Calculated properties

We ran r2SCAN+rVV10 on C14H18Cl2N2O2 [P-1] and found that its me* at 6° from a is 2.0 m₀, its conduction-band effective mass at 3° to the b direction is 4.2 m₀ and its electron effective mass at 4° from the normal to the ab plane is 14 m₀. We ran r2SCAN+rVV10 on CeScI4 [P2/m, monoclinic] and found that its Ce spin moment magnitude (with SOC) is 1.47 μ_B, its Sc spin moment magnitude (with SOC) is 0.68 μ_B and its total spin magnetization with SOC is 2.92 μB per formula unit. We ran r²SCAN on MoPt12Ga3 [P4/mmm, tetragonal] and found that its minimum Pt–Ga interatomic distance is 2.68 angstrom, its minimum Mo–Pt interatomic distance is 2.75 angstrom and its dNN(Pt–Pt) is 2.75 angstrom. When Tl4PbCdO8 [R3m, rhombohedral] is calculated with r²SCAN, the Tl 6s partial density of states at the Fermi level per eV per Tl atom is 0.051, the Tl 6p partial density of states at the Fermi level per eV per Tl atom is 0.009, the Pb 6s partial density of states at the Fermi level per eV per Pb atom is 0.022, the Pb 6p partial density of states at the Fermi level per eV per Pb atom is 0.009, the Cd 4d partial density of states at the Fermi level per eV per Cd atom is 0.00 and the O 2p partial density of states at the Fermi level per eV per O atom is 0.037.